Simulation summary

| Formula | System | Theory | Remark | Result |
|---|---|---|---|---|
| I/InP(110) with 4.1 I atoms nm⁻² adsorbed on the originally clean surface | reaction 1/2 I2(g) → I(surface), 1.47 nm² supercell | RPBE//r2SCAN+rVV10 | r2SCAN+rVV10 missed its lab check on metals; a rebuilt layer, which a real surface needn't reach | average reaction energy from zero to this coverage -0.90 eV; mean energy of reaction for raising the coverage from 2.7 per nm² to this value -0.86 eV |
| F/ZrN(100) with 14.3 F atoms nm⁻² adsorbed on the originally clean surface | reaction F(g) → F(surface), 0.84 nm² supercell | rev-vdW-DF2//r2SCAN+rVV10 | not checked against measurements; a rebuilt layer, which a real surface needn't reach; the slab may be too thin | average reaction energy from zero to this coverage -5.56 eV |
| initially unmodified, bare monoclinic WO3(001) in which 3.7 O per square nanometre have each given way to 2 Br | reaction O(surface) + Br2(g) → 2 Br(surface) + 1/2 O2(g), 1.08 nm² supercell | HSE06//r2SCAN+rVV10 | not checked against measurements | average reaction energy from zero to this coverage 1.24 eV |
| clean Pd(111) surface after uptake of 7.6 F atoms/nm² | reaction F(g) → F(surface), 0.79 nm² supercell | r2SCAN+rVV10 | this method missed its lab check; a rebuilt layer, which a real surface needn't reach; its electronic state is in doubt; r2SCAN+rVV10's magnetism here may be an artefact | average reaction energy from zero to this coverage -3.24 eV |
| initially bare (110)-oriented rutile SnO2 after a surface uptake of 1.6 × 10¹⁴ HBr/cm² | reaction HBr(g) → HBr(surface, split or whole), 1.29 nm² supercell | HSE06//r2SCAN+rVV10 | not checked against measurements; sensitive to the slab's thickness | average reaction energy from zero to this coverage -2.32 eV; mean energy of reaction for raising the coverage from 0.8 per nm² to this value -2.37 eV |
| clean Ir(100) surface after uptake of 10.2 N atoms/nm² | reaction 1/2 N2(g) → N(surface), 1.18 nm² supercell | r2SCAN+rVV10 | this method missed its lab check; a rebuilt layer, which a real surface needn't reach | average reaction energy from zero to this coverage 0.02 eV; mean energy of reaction for raising the coverage from 6.8 per nm² to this value 0.60 eV |
| HF-loaded (4.1 per nm²) GaN(10-10) with one F bound to each top Ga and one H bound to each top N | reaction HF(g) → HF(surface, split or whole), 0.99 nm² supercell | HSE06//r2SCAN+rVV10 | not checked against measurements; a rebuilt layer, which a real surface needn't reach | average reaction energy from zero to this coverage -0.52 eV; mean energy of reaction for raising the coverage from 2.0 per nm² to this value -0.62 eV |